Q: What does hybrid DFT (HSE06) give for intermetallic TiIrCu4 [F-43m] (biaxial ε∥ = -1.2%, (001) plane)?
A: The average volume per atom is 12 Å³/atom.